Relaxed structures from a DFT study of Cr on Si's site at the Si core of the 90° Shockley partial in SiC (F-43m)

They can include metastable forms and reference structures, such as a clean host or a free molecule. Learned potentials proposed many of the starting structures, and made any amorphous part.

The defect in the dipole's cell (C288CrSi287, charge +2, net moment 2 μB), relaxed in r2SCAN:
576
Lattice="15.0888 -15.1411 0.0158 16.9147 15.1411 -0.0209 0 0 12.3218" pbc="T T T"
C 8.443 -7.886 0.015
C 13.824 -7.883 0.006
Si 15.607 -7.253 0.006
C 15.644 -5.363 0.006
C 20.928 -5.379 0.007
Si 22.702 -4.782 0.024
Si 6.61 -4.707 0.009
Si 12.09 -4.721 0.003
Si 17.432 -4.733 0.004
C 22.754 -2.899 0.024
C 27.85 -2.915 0.005
C 6.548 -2.797 0.002
C 12.185 -2.822 0.002
C 17.535 -2.844 0.002
Si 2.891 -2.202 0.004
Si 14.029 -2.202 0.003
C 2.667 -0.307 0.003
C 14.269 -0.313 0.003
Si 6.079 0.407 0.038
C 16.268 2.211 -0.001
C 27.271 2.157 0.002
C 11.047 2.334 0.004
Si 18.077 2.843 -0.005
Si 12.822 2.9 0.005
C 18.151 4.734 0.001
C 23.548 4.68 0.027
C 12.859 4.761 0.008
Si 25.351 5.325 0.003
Si 9.349 5.401 -0.005
Si 14.63 5.379 0.004
Si 19.95 5.353 0.004
C 9.342 7.248 0.002
C 14.636 7.255 0.006
C 19.968 7.254 0.001
Si 11.108 7.859 0.022
Si 16.403 7.888 -0.001
Si 21.758 7.882 0.005
C 11.084 9.718 0.048
C 16.369 9.777 -0.006
C 21.739 9.792 -0.006
Si 12.831 10.358 0.005
Si 18.133 10.409 -0.009
Si 10.937 0.502 0.101
Si 23.544 2.753 0.064
Si 24.525 -2.322 0.17
C 25.059 -0.499 0.605
C 26.594 -0.493 1.313
Si 8.761 0.531 1.336
C 13.058 -12.936 1.541
Si 14.816 -12.294 1.544
C 14.741 -10.406 1.545
C 20.031 -10.358 1.532
Si 11.131 -9.808 1.55
Si 16.505 -9.768 1.545
C 11.131 -7.889 1.547
C 16.492 -7.883 1.545
C 21.777 -7.873 1.542
Si 12.929 -7.256 1.548
Si 18.261 -7.247 1.544
C 12.965 -5.352 1.549
C 18.292 -5.368 1.544
C 7.553 -5.303 1.547
Si 9.373 -4.685 1.521
Si 14.772 -4.731 1.547
Si 20.067 -4.75 1.547
C 20.148 -2.868 1.541
C 9.421 -2.755 1.478
C 14.873 -2.836 1.549
Si 11.328 -2.172 1.533
Si 16.694 -2.205 1.54
C 22.169 -0.381 1.489
C 16.924 -0.318 1.526
Si 18.757 0.312 1.498
Si 30.18 0.313 1.501
C 3.264 2.233 1.528
C 13.636 2.223 1.544
C 18.955 2.199 1.528
C 8.442 2.334 1.501
Si 26.27 2.724 1.549
Si 20.793 2.803 1.533
Si 4.974 2.924 1.527
Si 15.424 2.854 1.542
Si 10.204 2.958 1.548
C 15.492 4.738 1.544
C 20.845 4.708 1.542
C 26.245 4.663 1.537
C 10.218 4.797 1.545
Si 6.694 5.419 1.519
Si 17.275 5.369 1.541
C 22.668 7.249 1.547
C 17.291 7.26 1.54
Si 13.75 7.876 1.548
Si 19.073 7.889 1.539
C 13.717 9.751 1.548
C 19.046 9.788 1.533
Si 15.467 10.396 1.535
Si 20.826 10.426 1.534
C 15.379 12.282 1.519
Si 17.117 12.929 1.517
C 16.907 14.822 1.501
Si 23.548 -7.284 1.554
Si 7.545 -7.242 1.558
C 23.544 -5.441 1.561
Si 25.294 -4.833 1.626
C 3.838 -2.812 1.55
Si 21.924 -2.27 1.554
Si 26.968 -2.328 1.553
Si 5.62 -2.151 1.563
C 5.35 -0.256 1.594
C 11.698 -0.296 1.583
Si 13.486 0.34 1.553
Si 3.485 0.352 1.554
Si 22.653 5.323 1.566
Si 11.991 5.387 1.55
C 11.99 7.245 1.559
C 25.265 -2.992 1.715
C 24.384 2.106 1.655
Si 23.92 0.232 1.868
Si 8.601 -2.124 3.044
C 9.117 -0.286 2.969
C 29.288 -0.336 3.003
Si 21.338 0.268 3.018
Si 27.404 0.264 2.958
Si 7.569 2.975 3.042
C 15.717 -12.926 3.083
Si 17.459 -12.28 3.088
C 12.052 -10.424 3.086
C 17.396 -10.399 3.085
Si 13.834 -9.782 3.085
Si 19.145 -9.75 3.083
C 8.443 -7.889 3.095
C 13.824 -7.887 3.086
C 19.132 -7.883 3.084
Si 15.607 -7.255 3.085
Si 20.894 -7.264 3.084
Si 10.238 -7.242 3.087
C 15.644 -5.365 3.086
C 20.904 -5.411 3.087
C 10.259 -5.312 3.079
Si 22.67 -4.841 3.093
Si 6.654 -4.651 3.092
Si 12.082 -4.711 3.09
Si 17.431 -4.734 3.085
C 22.676 -3.017 3.09
C 27.853 -2.901 3.1
C 12.16 -2.805 3.1
C 17.531 -2.847 3.082
C 6.654 -2.67 3.088
Si 2.87 -2.202 3.081
Si 14.021 -2.196 3.092
Si 19.324 -2.223 3.079
C 2.631 -0.308 3.069
C 14.269 -0.309 3.107
C 19.54 -0.335 3.057
Si 0.824 0.325 3.059
Si 16.095 0.326 3.082
Si 10.878 0.356 3.125
C 11.015 2.24 3.074
C 16.277 2.212 3.079
C 21.655 2.156 3.096
C 27.247 2.162 3.061
C 5.821 2.359 3.068
Si 18.084 2.841 3.074
Si 29.034 2.818 3.056
Si 12.793 2.863 3.086
C 12.845 4.738 3.087
C 18.156 4.734 3.078
C 23.545 4.679 3.127
C 7.577 4.817 3.053
Si 25.352 5.321 3.085
Si 9.343 5.412 3.082
Si 14.621 5.367 3.085
Si 19.956 5.355 3.082
C 14.63 7.246 3.086
C 9.34 7.258 3.085
C 19.977 7.263 3.078
Si 11.11 7.853 3.104
Si 16.398 7.883 3.08
Si 21.772 7.898 3.083
C 11.093 9.703 3.13
C 16.363 9.771 3.075
C 21.766 9.827 3.073
Si 12.83 10.361 3.094
Si 18.127 10.404 3.071
C 18.032 12.295 3.059
Si 14.469 12.917 3.052
Si 6.013 0.512 3.2
Si 23.532 2.754 3.184
Si 24.358 -2.345 3.267
C 23.844 -0.513 3.731
Si 8.103 0.524 4.273
C 22.303 -0.501 4.404
C 26.738 -0.38 4.544
C 13.041 -12.939 4.618
Si 14.806 -12.299 4.622
C 14.735 -10.409 4.626
C 20.028 -10.358 4.631
Si 11.15 -9.786 4.629
Si 16.501 -9.77 4.625
C 11.141 -7.877 4.625
C 16.489 -7.886 4.626
C 21.777 -7.871 4.625
Si 12.935 -7.251 4.626
Si 18.258 -7.25 4.625
Si 23.548 -7.275 4.64
Si 7.544 -7.243 4.635
C 12.97 -5.352 4.626
C 18.287 -5.374 4.626
C 23.546 -5.424 4.646
C 7.551 -5.307 4.631
Si 20.061 -4.763 4.626
Si 9.366 -4.677 4.63
Si 14.775 -4.73 4.626
C 20.134 -2.891 4.622
C 3.811 -2.834 4.616
C 14.879 -2.839 4.627
C 9.404 -2.743 4.633
Si 21.907 -2.327 4.612
Si 26.963 -2.271 4.63
Si 5.575 -2.155 4.617
Si 16.695 -2.205 4.623
C 16.922 -0.318 4.621
Si 3.414 0.339 4.625
Si 18.735 0.315 4.603
Si 30.154 0.309 4.564
C 3.253 2.23 4.614
C 13.632 2.222 4.627
C 18.942 2.204 4.617
C 8.435 2.33 4.559
Si 15.423 2.849 4.621
Si 20.773 2.817 4.621
Si 26.341 2.804 4.635
Si 4.969 2.92 4.614
Si 10.193 2.914 4.607
C 15.491 4.735 4.623
C 20.837 4.718 4.626
C 26.281 4.708 4.62
C 10.214 4.773 4.614
Si 22.646 5.335 4.648
Si 6.694 5.417 4.6
Si 11.985 5.377 4.63
Si 17.275 5.365 4.62
C 11.988 7.239 4.64
C 17.289 7.255 4.619
C 22.664 7.255 4.628
Si 13.749 7.87 4.628
Si 19.07 7.882 4.618
C 13.718 9.743 4.627
C 19.039 9.778 4.611
Si 15.464 10.396 4.614
Si 20.815 10.414 4.61
C 15.374 12.286 4.598
Si 17.112 12.929 4.595
C 16.894 14.823 4.572
Si 25.303 -4.822 4.684
C 25.28 -2.972 4.739
Si 11.297 -2.162 4.66
C 5.163 -0.285 4.652
C 11.582 -0.273 4.709
Si 13.439 0.342 4.657
C 24.558 2.14 4.74
Si 24.99 0.259 4.952
C 7.808 -0.286 5.956
Si 21.511 0.259 6.048
Si 8.318 -2.148 6.099
C 19.626 -0.338 6.103
C 29.368 -0.339 6.122
Si 27.57 0.263 6.079
Si 6.035 0.367 6.137
C 21.687 2.157 6.137
C 5.873 2.257 6.133
Si 7.583 2.954 6.101
C 7.576 4.8 6.131
Si 18.127 10.404 6.15
C 18.033 12.296 6.14
Si 14.474 12.907 6.14
C 15.71 -12.927 6.165
Si 17.452 -12.278 6.161
C 12.056 -10.417 6.17
C 17.395 -10.395 6.166
Si 13.836 -9.779 6.169
Si 19.144 -9.736 6.162
C 8.444 -7.887 6.176
C 13.824 -7.883 6.168
C 19.138 -7.868 6.167
Si 15.607 -7.253 6.167
Si 10.241 -7.248 6.166
Si 20.906 -7.248 6.166
C 15.644 -5.362 6.168
C 20.928 -5.379 6.17
C 10.271 -5.331 6.157
Si 22.701 -4.782 6.185
Si 6.6 -4.709 6.166
Si 12.089 -4.72 6.167
Si 17.432 -4.733 6.166
C 22.754 -2.899 6.185
C 27.849 -2.916 6.167
C 6.525 -2.811 6.157
C 12.187 -2.823 6.171
C 17.535 -2.844 6.163
Si 2.873 -2.206 6.161
Si 14.03 -2.2 6.169
Si 19.335 -2.22 6.154
C 2.614 -0.314 6.17
C 14.277 -0.314 6.176
Si 0.803 0.323 6.152
Si 16.086 0.324 6.159
C 16.271 2.211 6.162
C 27.271 2.156 6.164
C 11.061 2.344 6.16
Si 18.077 2.842 6.157
Si 23.544 2.753 6.225
Si 29.044 2.828 6.152
Si 12.822 2.901 6.165
C 18.151 4.732 6.162
C 23.548 4.679 6.188
C 12.863 4.764 6.169
Si 25.351 5.324 6.163
Si 9.344 5.399 6.151
Si 14.629 5.379 6.165
Si 19.949 5.351 6.165
C 9.34 7.247 6.16
C 14.635 7.255 6.167
C 19.966 7.25 6.162
Si 11.106 7.858 6.182
Si 16.401 7.887 6.16
Si 21.755 7.879 6.165
C 11.083 9.718 6.209
C 16.365 9.774 6.155
C 21.732 9.784 6.153
Si 12.83 10.357 6.166
Si 24.525 -2.322 6.331
Si 10.911 0.503 6.294
C 25.059 -0.499 6.766
Si 8.767 0.521 7.31
C 26.594 -0.493 7.475
C 9.397 -2.729 7.621
C 22.169 -0.382 7.65
C 8.447 2.335 7.619
C 13.057 -12.936 7.705
Si 14.814 -12.294 7.706
C 14.74 -10.406 7.708
C 20.034 -10.369 7.694
Si 11.131 -9.808 7.712
Si 16.504 -9.767 7.706
C 11.131 -7.889 7.709
C 16.492 -7.883 7.707
C 21.777 -7.881 7.704
Si 12.93 -7.257 7.709
Si 23.548 -7.287 7.714
Si 7.545 -7.244 7.717
Si 18.261 -7.247 7.707
C 12.966 -5.354 7.711
C 18.292 -5.368 7.707
C 23.543 -5.443 7.722
C 7.55 -5.307 7.704
Si 20.067 -4.75 7.709
Si 9.364 -4.672 7.674
Si 14.772 -4.731 7.709
C 20.148 -2.868 7.702
C 3.824 -2.823 7.707
C 14.875 -2.838 7.712
Si 21.924 -2.271 7.715
Si 26.968 -2.328 7.714
Si 5.603 -2.179 7.708
Si 11.324 -2.156 7.695
Si 16.695 -2.205 7.703
C 5.316 -0.284 7.716
C 16.928 -0.318 7.69
Si 3.445 0.35 7.693
Si 13.478 0.333 7.727
Si 18.758 0.311 7.661
Si 30.177 0.312 7.669
C 3.264 2.23 7.686
C 13.636 2.22 7.707
C 18.955 2.199 7.69
Si 26.269 2.724 7.711
Si 20.793 2.802 7.694
Si 4.98 2.913 7.65
Si 15.421 2.851 7.704
Si 10.198 2.962 7.686
C 15.491 4.736 7.705
C 20.844 4.707 7.703
C 26.244 4.663 7.698
C 10.218 4.803 7.702
Si 22.653 5.322 7.727
Si 6.699 5.408 7.672
Si 11.99 5.389 7.707
Si 17.274 5.367 7.702
C 11.989 7.247 7.719
C 22.667 7.247 7.708
C 17.29 7.258 7.701
Si 13.75 7.877 7.708
Si 19.07 7.885 7.699
C 13.717 9.751 7.709
C 19.041 9.783 7.693
Si 15.465 10.396 7.696
Si 20.818 10.417 7.69
C 15.377 12.281 7.682
Si 17.114 12.928 7.679
C 16.9 14.821 7.674
Si 25.294 -4.835 7.787
C 11.707 -0.293 7.766
C 24.384 2.106 7.816
C 25.265 -2.993 7.876
Si 23.92 0.232 8.029
C 8.974 -0.263 9.017
Si 27.403 0.264 9.121
C 15.724 -12.926 9.246
Si 17.464 -12.277 9.244
C 12.052 -10.424 9.248
C 17.399 -10.4 9.246
Si 13.833 -9.782 9.247
Si 19.149 -9.755 9.241
C 13.824 -7.888 9.247
C 19.134 -7.888 9.245
Si 15.607 -7.255 9.247
Si 20.896 -7.269 9.245
Si 10.236 -7.239 9.245
C 15.645 -5.366 9.247
C 20.904 -5.415 9.248
C 10.256 -5.305 9.234
Si 6.65 -4.666 9.247
Si 12.081 -4.71 9.249
Si 17.431 -4.734 9.246
C 17.532 -2.847 9.243
C 6.639 -2.696 9.238
Si 2.876 -2.206 9.242
Si 19.325 -2.223 9.24
Si 8.559 -2.122 9.191
C 2.652 -0.307 9.241
C 19.542 -0.335 9.219
C 29.285 -0.336 9.168
Si 0.827 0.326 9.227
Si 16.099 0.325 9.246
Si 21.339 0.268 9.18
Si 5.908 0.505 9.24
C 16.276 2.211 9.241
C 27.246 2.162 9.223
C 5.838 2.325 9.214
C 10.999 2.251 9.227
Si 18.084 2.84 9.235
Si 29.033 2.818 9.218
Si 7.594 2.94 9.173
Si 12.785 2.864 9.237
C 12.843 4.739 9.247
C 18.155 4.734 9.24
C 7.58 4.793 9.211
Si 25.352 5.321 9.246
Si 9.345 5.406 9.238
Si 14.619 5.367 9.243
Si 19.955 5.354 9.243
C 14.63 7.247 9.246
C 9.338 7.254 9.246
C 19.976 7.261 9.239
Si 16.398 7.883 9.241
Si 21.77 7.894 9.243
C 16.364 9.772 9.236
C 21.762 9.821 9.232
Si 18.128 10.404 9.231
C 18.037 12.298 9.221
Si 14.469 12.916 9.214
C 8.442 -7.889 9.255
Si 22.671 -4.843 9.255
C 22.676 -3.018 9.251
C 27.852 -2.902 9.262
C 12.158 -2.807 9.259
Si 14.021 -2.196 9.253
C 14.279 -0.31 9.271
Si 10.803 0.374 9.258
C 21.656 2.155 9.257
Si 23.532 2.754 9.346
C 23.545 4.678 9.288
Si 11.109 7.852 9.264
C 11.093 9.701 9.291
Si 12.83 10.36 9.255
Si 24.358 -2.346 9.428
C 23.843 -0.513 9.892
C 22.303 -0.502 10.565
Cr 8.09 0.484 10.556
C 26.736 -0.381 10.706
Si 30.156 0.31 10.726
C 8.439 2.361 10.737
C 16.902 14.824 10.737
C 13.044 -12.939 10.779
Si 14.81 -12.298 10.784
C 14.737 -10.409 10.787
C 20.039 -10.367 10.787
Si 11.149 -9.785 10.789
Si 16.502 -9.77 10.786
C 11.14 -7.875 10.784
C 16.489 -7.887 10.787
C 21.78 -7.879 10.786
Si 12.935 -7.251 10.786
Si 18.258 -7.252 10.784
Si 23.549 -7.277 10.802
Si 7.544 -7.244 10.796
C 12.97 -5.353 10.784
C 18.287 -5.375 10.786
C 23.546 -5.426 10.808
C 7.551 -5.308 10.79
Si 20.061 -4.764 10.786
Si 25.303 -4.823 10.846
Si 9.364 -4.678 10.785
Si 14.775 -4.732 10.786
C 20.135 -2.892 10.783
C 3.831 -2.821 10.78
C 14.88 -2.841 10.787
C 9.396 -2.733 10.784
Si 21.907 -2.327 10.773
Si 26.962 -2.271 10.791
Si 5.61 -2.181 10.775
Si 11.288 -2.168 10.809
Si 16.696 -2.205 10.784
C 5.314 -0.28 10.798
C 11.536 -0.273 10.841
C 16.927 -0.319 10.783
Si 13.434 0.346 10.8
Si 18.738 0.315 10.765
Si 3.448 0.358 10.782
C 3.272 2.234 10.772
C 13.621 2.224 10.784
C 18.943 2.204 10.778
Si 20.773 2.817 10.782
Si 26.34 2.804 10.796
Si 4.988 2.918 10.785
Si 10.2 2.923 10.767
Si 15.42 2.851 10.779
C 15.489 4.736 10.783
C 20.837 4.718 10.787
C 26.28 4.709 10.781
C 10.218 4.779 10.777
Si 22.646 5.335 10.809
Si 6.703 5.409 10.76
Si 11.988 5.381 10.789
Si 17.275 5.366 10.78
C 11.989 7.24 10.801
C 17.291 7.257 10.78
C 22.664 7.255 10.789
Si 13.751 7.872 10.788
Si 19.072 7.885 10.779
C 13.72 9.744 10.788
C 19.045 9.784 10.772
Si 15.466 10.397 10.775
Si 20.823 10.417 10.771
C 15.378 12.288 10.76
Si 17.117 12.931 10.758
C 25.28 -2.973 10.901
C 24.558 2.14 10.901
Si 24.989 0.258 11.113
Si 21.511 0.259 12.209
Si 27.57 0.263 12.239
C 15.719 -12.925 12.323
Si 17.461 -12.277 12.33
C 12.056 -10.416 12.33
C 17.399 -10.396 12.325
Si 13.836 -9.778 12.329
Si 19.148 -9.737 12.323
C 19.14 -7.869 12.324
Si 10.241 -7.249 12.326
Si 20.907 -7.248 12.325
C 10.271 -5.331 12.315
Si 8.363 -2.182 12.3
Si 19.336 -2.22 12.315
C 7.92 -0.317 12.3
C 19.628 -0.338 12.264
C 29.367 -0.339 12.281
Si 0.825 0.327 12.307
Si 16.086 0.325 12.314
C 21.687 2.157 12.298
C 5.879 2.274 12.316
Si 29.045 2.829 12.312
Si 7.587 2.96 12.29
C 7.582 4.803 12.303
C 18.046 12.303 12.301
Si 14.475 12.908 12.301
